Computed values

Li2Cr2O7 (#2) by hybrid DFT (HSE06) => calculated least direct gap 3.70 eV